First-principles data

At the ωB97X-D3(BJ) level, gaseous c-C4HF7⁺ (doublet, rearranged, cation of: heptafluorocyclobutane) shows a shortest C–F distance of 1.274 Å, a shortest C-C distance of 1.543 Å and a shortest C–H distance of 1.096 Å.

According to ωB97X-D3(BJ), gaseous CF3SH⁻ (doublet, in loosely held pieces, anion of: trifluoromethanethiol) has a shortest C–F distance of 1.376 Å, a C–S distance of 1.707 Å and a S–H distance of 2.030 Å.

According to ωB97X-D3(BJ), gaseous i-C3F7CN⁻ (doublet, much stretched, anion of: heptafluoroisobutyronitrile) has a shortest C–F distance of 1.342 Å, a shortest C-C distance of 1.409 Å and a shortest C–N distance of 1.158 Å.

According to ωB97X-D3(BJ), gaseous C6F14⁻ (doublet, much stretched, anion of: perfluorohexane) has a shortest C–F distance of 1.336 Å and a shortest C-C distance of 1.482 Å.